With r2SCAN, we obtain for a film with its surfaces parallel to the (10$\bar{1}$0) planes of CrRh$_{2}$ (approximately 12 Å thick, with Ru on the outermost Rh sites) (remark: doubtful) a magnetic moment per atom of 0.59 Bohr magnetons per atom.
With HISS, we obtain for a S substitutional on Br ($\mathrm{S_{Br}}$) (site 2 of 2) in ScTl$_{2}$InBr$_{6}$ (R3, No. 146) (1/18 substitution) a calculated max. energy gap near E$_{F}$ of 1.569 eV, a calculated E$_{LUMO}$ − E$_{HOMO}$ of 1.282 eV, a total magnetization of the cell of 1 μB and a maximum atom-resolved spin moment of 0.265 μB.
Calculations on Hf2Ti2N (Cmmm) with N12-SX yield a calculated E$_{gap}$ of 0.00 eV.
With r2SCAN, we obtain for the (11-20) surface of Hf4AuGaN2 (P-6m2) (8.0 Å film) an E$_{surf}$ of 2.02 J/m2.
Calculations on TaMn(110) surface (Pm$\bar{3}$m, No. 221) (d$_{slab}$ = 6.4 Å) with r²SCAN+rVV10 yield a calculated E$_{gap}$ of 0.00 eV.
Calculations on Cu substituting for Ag in Au5Ag (P4/mmm) (1 in 4) with r2SCAN yield a near-Fermi-level density of states (DOS, window half-width ≈ 0.4 eV) of 0.280 states/eV per atom.
With r2SCAN, we obtain for a nanosheet of Sn$_{2}$PtSe$_{6}$ (C2/m, No. 12) (1 monolayer) a calculated lowest direct bandgap of 1.512 eV.
Calculations on a Sb substitutional on Sn ($\mathrm{Sb_{Sn}}$) in La$_{3}$Pd$_{2}$NiSn$_{3}$ (P31m, No. 157) (1/9 substitution) with r²SCAN+rVV10 yield a near-Fermi-level density of states (DOS, window half-width ≈ 0.4 eV) of 0.439 states/eV per atom.
Calculations on a neutral native Al interstitial ($\mathrm{Al_{i}}$) in Ga$_{2}$Al$_{3}$ (R$\bar{3}$m, No. 166) (supercell of 65 atoms) with LDA yield a near-Fermi-level density of states (DOS, window half-width ≈ 0.4 eV) of 0.366 states/eV per atom.
Calculations on MgHf$_{4}$Zn$_{5}$ (P4/mmm, No. 123) with r2SCAN yield a near-Fermi-level density of states (DOS, window half-width ≈ 0.2 eV) of 0.389 states/eV per atom.
Calculations on the (100) surface of TiIrAl2 (I-4m2) (5.8 Å film) with vdW-DF-cx yield a calculated E$_{gap}$ of 0.00 eV.
Calculations on RuCoCu2 (P4/mmm) with r2SCAN (remark: doubtful; without LO-TO splitting) yield a highest Γ-point phonon frequency of 262 cm^-1.
Calculations on Pt$_{2}$Al$_{3}$ (P$\bar{3}$m1, No. 164) with HSE06 yield a near-Fermi-level density of states (DOS, window half-width ≈ 0.4 eV) of 0.173 states/eV per atom.
With PBEsol, we obtain for Ta$_{4}$NbAu (Amm2, No. 38) a volume of 17.4 Å³/atom.
Calculations on NbAu$_{2}$ (P6/mmm, No. 191) with PBEsol+DMFT yield a maximum long-time d-shell magnetic moment in the paramagnetic phase of 0.104 μB, a largest instantaneous d-electron local moment of 1.775 μB and a quasiparticle mass enhancement of 1.121.
Calculations on Ni substituting for Co in MnCoGa2 (P4/mmm) (1 in 8) with MACE-MPA-0 (machine-learned potential) yield a ΔE$_{sub}$ of -0.17 eV.